With r2SCAN+rVV10, we obtain for Cu/Cu(111), single adatom at an A-type step with alternating Cu and Sn edge atoms (remark: this method missed its lab check on metal adatoms; the adatom is metastable, as it's lower once it enters or rearranges the surface; the added element's arrangement is assumed) a step-foot adsorption energy, E_ads = E(slab+atom) − E(slab) − E(atom) of -3.792 eV.
With r2SCAN+rVV10, we obtain for an isolated Cu adatom at the A-type step (square microfacet) of Ir(111) (remark: this method missed its lab check on metal adatoms) a step-foot adsorption energy, E_ads = E(slab+atom) − E(slab) − E(atom) of -4.670 eV.
Calculations on an isolated Co adatom at the B-type step (triangular microfacet) on Rh(111) with r2SCAN+rVV10 (remark: this method missed its lab check on metal adatoms; the slab's magnetism may be an artefact) yield a step-foot adsorption energy, E_ads = E(slab+atom) − E(slab) − E(atom) of -4.633 eV.
With RPBE, we obtain for a single Ru adatom at the triangular-microfacet B-type step edge of Ru(0001), Cu-substituted at every third edge site (remark: the same calculation in r2SCAN+rVV10 missed its lab check on metal adatoms; functionals disagree on its spin; the added element's arrangement is assumed) a step-foot adsorption energy, E_ads = E(slab+atom) − E(slab) − E(atom) of -5.154 eV.